According to r2SCAN+U, MnTcBr6 in P312 has a net magnetic moment μ of 0.25 μB per atom.